DFT results

harmonic transition-state theory on optB88-vdW//rev-vdW-DF2 run on surface reaction Al(CH₃)₂(ads) + RuCl₄(ads) → Al(CH₃)₂Cl(ads) + RuCl₃(ads) on Ru(0001) (remark: the same calculation in rev-vdW-DF2 missed its lab check on barriers; only an estimate, as no saddle converged) finished: log10 of the forward rate constant in s⁻¹ at 200 °C, per site at unit coverages = 7.7, log10 of the forward rate constant in s⁻¹ at 300 °C, per site at unit coverages = 8.5, log10 of the forward rate constant in s⁻¹ at 400 °C, per site at unit coverages = 9.1, log10 kb (s⁻¹ per site, unit coverages) at 300 °C = 11.6